Computed values

We ran r2SCAN+rVV10 on Rb4BeSb2 in R-3m and found that its conduction-band density-of-states effective mass is 0.28 m₀, its effective density of states for electrons at T = 300 K is 3.8e+18 cm^-3, its ΔE to next CB is 1.23 eV, its effective mass (holes) is 3.3 m₀, its density of states effective mass of holes is 8.3 m₀ and its valence band effective density of states N_v at 300 K is 6e+20 cm^-3.

When K3Bi2(PO4)3 in C2/c is calculated with r²SCAN, the conduction-band density-of-states effective mass is 2.9 m₀, the effective density of states for electrons at T = 300 K is 1.2e+20 cm^-3, the ΔE to next CB is 0.00 eV, the effective mass (holes) is 6.1 m₀, the density of states effective mass of holes is 7.4 m₀ and the valence band effective density of states N_v at 300 K is 5.1e+20 cm^-3.

When MnW3(PO4)6 in R3 is calculated with r2SCAN+U, the conduction-band density-of-states effective mass is 4.6 m₀, the effective density of states for electrons at T = 300 K is 2.5e+20 cm^-3, the ΔE to next CB (same spin) is 0.00 eV, the E_CBM(opposite spin) − E_CBM is 0.33 eV, the effective mass (holes) is 9.1 m₀ and the density of states effective mass of holes is 13 m₀.

When NaEuCr2O8 in I-4m2 is calculated with r²SCAN, the conduction-band density-of-states effective mass is 23 m₀, the effective density of states for electrons at T = 300 K is 2.7e+21 cm^-3, the ΔE to next CB (same spin) is 1.81 eV, the effective mass (holes) is 30 m₀, the density of states effective mass of holes is 23 m₀ and the valence band effective density of states N_v at 300 K is 2.8e+21 cm^-3.

We ran r²SCAN on Ba2UO2(PO4)2 in P-1 and found that its conduction-band density-of-states effective mass is 37 m₀, its effective density of states for electrons at T = 300 K is 5.7e+21 cm^-3, its ΔE to next CB is 0.01 eV, its effective mass (holes) is 13 m₀, its density of states effective mass of holes is 8.8 m₀ and its valence band effective density of states N_v at 300 K is 6.5e+20 cm^-3.

When Tl2CuMnBr5 in Cmc21 is calculated with r2SCAN+U+rVV10, the conduction-band density-of-states effective mass is 1.3 m₀, the effective density of states for electrons at T = 300 K is 3.8e+19 cm^-3, the ΔE to next CB (same spin) is 0.57 eV, the effective mass (holes) is 3.7 m₀, the density of states effective mass of holes is 5.3 m₀ and the valence band effective density of states N_v at 300 K is 3e+20 cm^-3.

We ran r2SCAN+U+rVV10 on RbMnBr2F in P4/mmm and found that its conduction-band density-of-states effective mass is 0.39 m₀, its effective density of states for electrons at T = 300 K is 6.1e+18 cm^-3, its ΔE to next CB (same spin) is 0.44 eV, its effective mass (holes) is 4.8 m₀, its density of states effective mass of holes is 14 m₀ and its valence band effective density of states N_v at 300 K is 1.4e+21 cm^-3.

We ran r2SCAN+rVV10 on CsLiUTe3 in Cmcm and found that its conduction-band density-of-states effective mass is 3.3 m₀, its effective density of states for electrons at T = 300 K is 1.5e+20 cm^-3, its ΔE to next CB (same spin) is 0.00 eV, its E_CBM(opposite spin) − E_CBM is 1.15 eV, its effective mass (holes) is 1.1 m₀ and its density of states effective mass of holes is 0.80 m₀.

We ran r²SCAN on NaBaAlF6 in Pna21 and found that its conduction-band density-of-states effective mass is 0.56 m₀, its effective density of states for electrons at T = 300 K is 1e+19 cm^-3, its ΔE to next CB is 0.30 eV, its effective mass (holes) is 38 m₀, its density of states effective mass of holes is 17 m₀ and its valence band effective density of states N_v at 300 K is 1.8e+21 cm^-3.

When LiGdP4O12 in C2/c is calculated with r²SCAN, the conduction-band density-of-states effective mass is 47 m₀, the effective density of states for electrons at T = 300 K is 8e+21 cm^-3, the ΔE to next CB (same spin) is 0.00 eV, the E_CBM(opposite spin) − E_CBM is 1.56 eV, the effective mass (holes) is 23 m₀ and the density of states effective mass of holes is 11 m₀.

When Pr3Cu3Sb4 in I-43d is calculated with r²SCAN, the conduction-band density-of-states effective mass is 0.38 m₀, the effective density of states for electrons at T = 300 K is 5.9e+18 cm^-3, the ΔE to next CB is 0.00 eV, the effective mass (holes) is 0.83 m₀, the density of states effective mass of holes is 3.6 m₀ and the valence band effective density of states N_v at 300 K is 1.7e+20 cm^-3.

When Li4MnVW2O12 in P1 is calculated with r2SCAN+U, the conduction-band density-of-states effective mass is 1.4 m₀, the effective density of states for electrons at T = 300 K is 4e+19 cm^-3, the ΔE to next CB (same spin) is 0.71 eV, the effective mass (holes) is 18 m₀, the density of states effective mass of holes is 16 m₀ and the valence band effective density of states N_v at 300 K is 1.6e+21 cm^-3.

We ran r²SCAN on KLiSeF6 in P312 and found that its conduction-band density-of-states effective mass is 1.8 m₀, its effective density of states for electrons at T = 300 K is 6.3e+19 cm^-3, its ΔE to next CB is 0.61 eV, its effective mass (holes) is 22 m₀, its density of states effective mass of holes is 28 m₀ and its valence band effective density of states N_v at 300 K is 3.6e+21 cm^-3.

When FeIn2Se4 in I-4 is calculated with r2SCAN+rVV10, the conduction-band density-of-states effective mass is 2.8 m₀, the effective density of states for electrons at T = 300 K is 1.2e+20 cm^-3, the ΔE to next CB (same spin) is 0.42 eV, the effective mass (holes) is 5.0 m₀, the density of states effective mass of holes is 5.8 m₀ and the valence band effective density of states N_v at 300 K is 3.5e+20 cm^-3.

We ran r2SCAN+rVV10 on BaTe3 in P-421m and found that its conduction-band density-of-states effective mass is 0.82 m₀, its effective density of states for electrons at T = 300 K is 1.9e+19 cm^-3, its ΔE to next CB is 0.35 eV, its effective mass (holes) is 1.3 m₀, its density of states effective mass of holes is 5.5 m₀ and its valence band effective density of states N_v at 300 K is 3.2e+20 cm^-3.

We ran r2SCAN+rVV10 on NaCeAgSe3 in P21/m and found that its conduction-band density-of-states effective mass is 31 m₀, its effective density of states for electrons at T = 300 K is 4.3e+21 cm^-3, its ΔE to next CB is 0.00 eV, its effective mass (holes) is 0.98 m₀, its density of states effective mass of holes is 2.1 m₀ and its valence band effective density of states N_v at 300 K is 7.8e+19 cm^-3.